Calculated properties

Within SevenNet-l3i5 (machine-learned potential), SrAl₂As₂ (strontium aluminum arsenide) (R-3m, rhombohedral) is found to have a C44 of 21.09 GPa, a νH of 0.294, a longitudinal sound speed in the polycrystalline material of 4.751 km/s, a S-wave velocity of the polycrystalline material of 2.566 km/s and a θD from the mean sound velocity of 289.7 K.